(11-20) GaBSb2 surface (R3m), film thickness 4.0 Å | PBE | computed minimum vertical band gap: 1.045 eV
NbSTe (R3m) | PBEsol | N(E) within ~0.2 eV of E_F: 1.043 states/eV per atom | average electron speed at the Fermi level: 2.118 10⁵ m/s